Q: What does r2SCAN give for Y2SbTe in P4/mmm (on the lattice of In2SbTe)?
A: The ρ_0λ within the basal plane is 19.73 10⁻¹⁶ Ω m² and the ρ_0 × λ (∥ c) is 19.59 10⁻¹⁶ Ω m².

Task: estimate the r2SCAN result for HfZr₄ in Immm (remark: doubtful: the cells may differ in a second way, such as a distortion that only some of them made, so their differences needn't come from the stated change).
Answer: lowest optical phonon frequency at Γ (imaginary shown as negative) 71.20 cm⁻¹

Task: estimate the rev-vdW-DF2 result for Cd₄ZnS₄Se in R3m ((0001) in-plane biaxial strain of +3.6%, no out-of-plane cell relaxation).
Answer: total energy per atom referenced to zero strain 24.26 meV atom⁻¹ and mean in-plane stress (negative in compression) 3.932 GPa

Task: estimate the LDA result for WRuAg2 in I-4m2.
Answer: electronic DOS in a window of about ±0.2 eV centered on the Fermi energy 0.621 states/eV per atom and avg. Fermi velocity v_F 2.900 10⁵ m/s

Q: What does rev-vdW-DF2 give for V₂WSi₂ in P4/mbm (remark: doubtful: the average over energy may be far from the value at the Fermi level itself, and can even change the other way)?
A: The electronic DOS in a window of about ±0.2 eV centered on the Fermi energy is 0.794 states/eV per atom.

Q: What does HSE06 give for TiPtAl₂ in Fm3̄m?
A: The electronic DOS in a window of about ±0.2 eV centered on the Fermi energy is 0.334 states/eV per atom, the electron spin polarization in an energy window around E_F is 73.47 % and the maximum spin magnetic moment on a single atom is 1.646 μB.

Task: estimate the r²SCAN+D3(BJ) result for HfV₂N in P4/nmm.
Answer: electronic DOS in a window of about ±0.2 eV centered on the Fermi energy 0.822 states/eV per atom

Task: estimate the r²SCAN+SOC result for Cd₂Pb₂STe₃ in P3m1.
Answer: formation energy per atom -0.43 eV atom⁻¹

Task: estimate the HSE06 result for Cd₂Mg₄S₅O in Cm.
Answer: average electron effective mass 0.25 m_0

Q: What does r2SCAN give for Hg₃Zn₂S₅ in R3m?
A: The average electron effective mass is 0.07 m_0.

Task: estimate the LDA result for Zr2WIn in P4/mmm.
Answer: atomic volume 19.3 Å³ per atom

Q: What does PBEsol give for Rh₅CuAl₄ in P4/mmm?
A: The bulk modulus is 212 GPa.